We ran PBEsol ΔSCF on r2SCAN+rVV10 geometries on a surface Zn atom (bonded to 3 O, and to O of the adsorbate; level with the adsorbate-free surface's top heavy atom) beside the adsorbed product of the step MeOH → OMe* + H* (MeOH dissociates at a bond to H) on bare wurtzite ZnO(10-10) (coverage 0.75 per nm²) (remark: its calibration, in a metal, may not carry over; the product may have lower forms) and found that its BE(Zn 2p3/2) relative to E_vac of the surface prior to adsorption (single-line experimental calibration) is 1026.60 eV.